Simulation summary

[CCSD(T)//ωB97X-D3(BJ)] gas-phase dissociative ionization e⁻ + SeMe(OSiMe3) → SeMe + OSiMe3⁺ (rearranged) + 2 e⁻ (remark: not checked against measurements): thermochemical reaction threshold ΔE(0 K) = 8.89 eV
[ωB97M-V//ωB97X-D3(BJ)] gas-phase dissociative ionization e⁻ + Ni(OH)(iPr-amd) → Ni(iPr-amd)⁺ + OH + 2 e⁻, iPr-amd: N,N'-diisopropylacetamidinato (remark: not checked against measurements): thermochemical reaction threshold ΔE(0 K) = 10.16 eV